DFT results

Calculations on Ti$_2$Na$_6$O$_7$ (P2/c, monoclinic) with r2SCAN meta-GGA yield a bulk modulus of 49 GPa.
With r2SCAN meta-GGA, we obtain for SnHfO$_4$ (Cmmm, orthorhombic) a density of 8.09 g/cm³, an energy above the convex hull of competing phases of 28 meV atom⁻¹ and a cohesive energy per atom of 6.30 eV atom⁻¹.
Calculations on Ge$_2$As$_2$Te$_5$ (P$\bar{3}$m1, trigonal) with optB86b-vdW yield a theoretical band gap of 0.20 eV.
Calculations on Cs$_2$GeTe$_4$ (P2$_1$/c, monoclinic) with HSEsol yield a theoretical E$_g$ (direct) of 2.08 eV and a density of 4.72 g/cm³. In experiments on Cs2GeTe4 (orthorhombic), the density is 5.06 g/cm³ (single crystal, X-ray density from lattice parameters).
Calculations on Fe$_3$TcSi$_8$ (P4/mmm, tetragonal) with r2SCAN meta-GGA yield a volume per atom of 13.1 Å3/atom.
With AFQMC on cohesion (against r2SCAN), we obtain for Ra3In2O5F2 (I4/mmm) an AFQMC correction to E$_{coh}$ of -0.01 eV atom⁻¹.
Calculations on Hg$_2$MgSe$_3$ (Cmc2$_1$, orthorhombic) with r2SCAN+U yield a density of 6.45 g/cm³ and an energy above the convex hull of competing phases of 18 meV atom⁻¹.
With diffusion Monte Carlo on cohesion (with LDA's fixed nodes, against r2SCAN), we obtain for Ca4ZrN4 (P-1) a change in cohesive energy on going from DFT to diffusion QMC of -0.13 eV atom⁻¹.
Calculations on the (100) face of SnEuI$_4$ (P2/m, monoclinic) with r2SCAN meta-GGA yield an ionization energy of 4.28 eV.
With r2SCAN meta-GGA, we obtain for In$_9$Rh$_4$Y$_{11}$ (Cmmm, orthorhombic) a net magnetization of 0.00 μ_B/atom.
With r2SCAN meta-GGA, we obtain for the (110) surface of AsSe2 (C2) a surface energy per unit area of 0.26 J m-2.
With RPBE, we obtain for Al$_4$W (Cm, monoclinic) (compare: mixture) a volume V from the Hammer–Hansen–Nørskov functional (RPBE) of 16.47 Å3/atom and a formation energy computed using the RPBE functional of -0.142 eV atom⁻¹.
Calculations on PbGa2O4 (Ama2) with r2SCAN meta-GGA yield a modulus of rigidity of 34 GPa and an E-modulus of 87 GPa.
With r2SCAN meta-GGA, we obtain for TaMgLaSrO$_6$ (Pc, monoclinic) a density of 6.90 g/cm³, an energy above the convex hull of competing phases of -10 meV atom⁻¹ and a cohesive energy per atom of 6.65 eV atom⁻¹.
With r2SCAN+U, we obtain for MgMnTi2O6 (R-3) a density of 4.25 g/cm³ and an energy above the convex hull of competing phases of 2 meV atom⁻¹.
With HSE06 hybrid DFT, we obtain for V$_4$Y$_3$GdO$_{16}$ (C222, orthorhombic) a theoretical band gap with SOC of 4.48 eV.
Calculations on In$_2$Co (Fm$\bar{3}$m, cubic) with DFT (PBEsol) yield a net magnetization of 0.00 μ_B/atom.
With r2SCAN+rVV10, we obtain for Al$_2$Sr$_3$O$_6$ (I4/mmm, tetragonal) a heat of formation of -3.24 eV atom⁻¹. Measurements on Al2Sr3O6 (Pa-3) find a formation enthalpy of -3.3398 eV/atom (298 K).
Calculations on half-Heusler IrTiSb with r2SCAN meta-GGA yield a heat of formation of -0.94 eV atom⁻¹.
With r2SCAN meta-GGA, we obtain for CoY$_4$ (Fdd2, orthorhombic) a volume per atom of 29.5 Å3/atom.
With r2SCAN meta-GGA, we obtain for the (0001) face of Hf$_4$C$_3$Sb (P6$_3$/mmc, hexagonal) a surface energy per unit area of 1.35 J m-2.
With the RPA on formation and cohesion (on r2SCAN's orbitals), we obtain for Mo$_7$Ta (Immm, orthorhombic) a formation energy from exact exchange plus RPA correlation (EXX+RPA) of -0.07 eV atom⁻¹ and a RPA cohesive energy of 6.62 eV atom⁻¹.
With r2SCAN+rVV10, we obtain for SiAsSe3 (R-3) a heat of formation of -0.28 eV atom⁻¹.
With DFT (PBEsol), we obtain for AlNb$_3$C$_2$ (P6$_3$/mmc, hexagonal) (plane: (0 0 1), along: 1 0 0) an ideal shear strength (ISS) of 13.98 GPa and a γ at τ$_{max}$ of 12 %.